- MnCuCoNi5 (#47): SevenNet-0 (machine-learned potential) minimum optical phonon frequency ω_min at the Γ point (imaginary modes negative) 94.78 cm-1
- Zn2SSe (P3m1), +1.2% biaxial strain in the (0001) plane: DFT-PBEsol minimum optical phonon frequency ω_min at the Γ point (imaginary modes negative) 32.20 cm-1, average high-frequency dielectric constant 6.734, direction-averaged n(0) 2.595
- WMo3S8 (#187), ε_biax = -1.6% in the (0001) plane: rVV10 minimum optical phonon frequency ω_min at the Γ point (imaginary modes negative) 18.85 cm-1
- SnPBr (P3m1), on the lattice of SnAsBr: DFT (LDA) minimum optical phonon frequency ω_min at the Γ point (imaginary modes negative) 41.77 cm-1
- TaS2, ultrathin sheet: BLYP minimum optical phonon frequency ω_min at the Γ point (imaginary modes negative) 163.5 cm-1
- RuCo2NiSi8 (#160): SevenNet-0 (machine-learned potential) minimum optical phonon frequency ω_min at the Γ point (imaginary modes negative) 41.12 cm-1
- ZnSnO3 (#160), +2.4% biaxial strain in (0001), no Poisson relaxation: rev-vdW-DF2 minimum optical phonon frequency ω_min at the Γ point (imaginary modes negative) 114.1 cm-1
- Cu2CdTiS4 (I-42m): DFT-r2SCAN minimum optical phonon frequency ω_min at the Γ point (imaginary modes negative) 62.27 cm-1
- InAlO3 (#194), ε_biax = -1% in the (10-10) plane: PET-OMAD-S (machine-learned potential) minimum optical phonon frequency ω_min at the Γ point (imaginary modes negative) 91.76 cm-1
- InP, uniaxial strain ∥ [110]: -0.75%: DFT-PBEsol minimum optical phonon frequency ω_min at the Γ point (imaginary modes negative) 295.7 cm-1
- Li2ClI (#156): DFT-PBEsol minimum optical phonon frequency ω_min at the Γ point (imaginary modes negative) 53.93 cm-1
- Mg2SSe (P-4m2): PET-MAD-S 1.6+D3(BJ) (machine-learned potential) minimum optical phonon frequency ω_min at the Γ point (imaginary modes negative) 107.4 cm-1